Calculated properties

According to r²SCAN+D3(BJ), MgGa2GeO6 in R3, no. 146 (remark: without LO-TO splitting) has a top zone-centre optical mode of 712 cm-1.

According to r²SCAN+rVV10, PbZnSe2 in R3m, no. 160 (remark: without LO-TO splitting) has a top zone-centre optical mode of 211 cm-1.